DFT results

compound & space group & system & functional & result \\
\hline
LiCu₅Pt₆O₁₂ & P2/m & - & r2SCAN meta-GGA & B_0 161 GPa \\
MnIr₄Ga₃ & Im3̄m & - & r2SCAN meta-GGA & volume per atom 13.8 Å^3/atom \\
CuMg₂AlTe₄ & I4̄ & - & r2SCAN meta-GGA & modulus of rigidity (G) 19 GPa; Young's modulus (Y) 49 GPa \\
Co3Ni3GeP2 & P-62m & - & DFT-LDA & net spin moment 0.00 μB/atom \\
triclinic FeVO4 & P-1 & - & r2SCAN+U+rVV10 & net spin moment 0.00 μB/atom \\
Mg₂₄PN₁₅ & R3̄ & - & r2SCANh & calculated minimum direct energy gap 2.51 eV; ρ_calc 2.71 g/cc; decomposition energy ΔE_d (compound minus competing phases) 40 meV per atom \\
(NH₄)₃RbSn₄Cl₁₂ & P1 & - & r2SCAN meta-GGA & B_0 10 GPa \\
CuZnTi₄N₃ & Cm & (203) face & r2SCAN meta-GGA & surface energy per unit area 1.52 J/m² \\
K₂CaOsO₆ & Fm3̄m & - & r2SCAN+U & modulus of rigidity (G) 52 GPa; Young's modulus (Y) 131 GPa \\
RbW₃O₇F₅ & C2/m & (100) face & r2SCAN+rVV10 & semi-local DFT ionization potential (IP) 8.99 eV; EA (semi-local DFT) 6.52 eV \\
Na3Mg2SbO6 & C2/m & - & r2SCAN meta-GGA & B_0 107 GPa \\
Ba₂TaAs₃ & Cmcm & - & r2SCAN+rVV10 & calculated band gap E_g 0.00 eV \\
NaZrNbSi2As2 & Pmm2 & no spin & r2SCAN meta-GGA & formation energy -0.69 eV per atom \\
TlReO₄ & Pbcn & (010) face & r2SCAN+rVV10 & surface energy per unit area 0.19 J/m² \\
HgCd₃₅Te₂₈Se₈ & P4̄m2 & - & r2SCAN+rVV10 & net spin moment 0.00 μB/atom \\
YGaS₂ & R3̄m & - & r2SCAN meta-GGA & r2SCAN electronic dielectric constant 7.38 \\